[GGA-PBEsol] wurtzite InAs (P63mc), (10-10) surface, 11.2 Å film: γ_surf = 0.47 J/m²; vs expt.: InAs (F-43m): surface energy 0.43 J/m² (single crystal, (110) face, indentation)